When Co₃RuSi₈ (space group Cmmm) (at a pressure of 4 GPa) is calculated with DFT-PBE, the density of states N(E) averaged over approximately EF ± 0.4 eV is 0.399 states/eV per atom.
When Ta₃VSe₁₀ (space group Pm) is calculated with DFT-PBE, the density of states N(E) averaged over approximately EF ± 0.4 eV is 0.503 states/eV per atom.
We ran DFT (LDA) on V2S3Se (space group P-6m2) (+3% biaxial strain in the (0001) plane, other dimensions held) and found that its density of states N(E) averaged over approximately EF ± 0.4 eV is 0.666 states/eV per atom, its spin polarization ratio near the Fermi energy is -11.69 % and its maximum spin magnetic moment on a single atom is 0.633 Bohr magnetons.
When Ti₂NbN₃ (space group C2/m) (-3% biaxial strain parallel to (001)) is calculated with DFT-PBEsol, the density of states N(E) averaged over approximately EF ± 0.4 eV is 0.420 states/eV per atom, the E_strain is 29.68 meV/atom and the avg. in-plane stress (+ = tension) is -16.70 GPa.